DFT results

[PBEsol] Zn2SnGeO6 (space group R3): average volume per atom = 10.4 Å³/atom
[SevenNet-0 (machine-learned potential)] SrPbHf2O6 (space group I-42m) (remark: without LO-TO splitting): highest phonon wavenumber at q = 0 (without LO–TO splitting) = 788 cm^-1
[PBE] Li2SrNb2O7 (space group I4/mmm): formation energy from the elements = -2.68 eV/atom
[MACE-MPA-0 (machine-learned potential)] ordered HgS0.6Se0.4 (space group R-3m): softest optical mode frequency at q = 0 (negative if unstable) = -127.1 cm^-1